Simulation summary

- interfacial selenium impurity on silicon lattice sites, NiSi2(110) on Si(110), 1.59×10¹⁴ cm⁻²: HSE06 (remark: an idealized interface; the same calculation in r2SCAN failed its lab check) electron barrier 0.33 eV, hole barrier 0.82 eV
- Mn3Ga(001) contact on MgSe(100): r2SCAN+rVV10 with HSE06 band edges (remark: this method failed a lab check: a barrier's change between two metals on one substrate) electron barrier -0.08 eV, hole barrier 2.61 eV
- Pd3B on AlGaN2(0001): r2SCAN with HSE06 band edges (remark: this method failed its lab check) electron barrier 1.96 eV, hole barrier 2.23 eV
- Si(110) covered by GdSi2, with Cl segregated at the interface: r2SCAN with HSE06 band edges (remark: this method failed its lab check; 4f levels left out) electron barrier 0.74 eV, hole barrier 0.38 eV